Calculations on an N atom (in C12H31GaN3; bonded to H, 2 C and Ga; donating an H bond to O) of reacted Ga(NEt2)3 (turned into C12H31GaN3 (with H from the slab, on O)) on α-cristobalite SiO2(101) with 4.9 single silanols per nm² (coverage 0.61 per nm²) with r2SCAN ΔSCF on r2SCAN+rVV10 geometries (remark: its lab check passed, but had no case like this; other products may be lower) yield a core-level N 1s binding energy (from the vacuum level of the adsorbate-free surface, calibrated to one measured line) of 405.84 eV.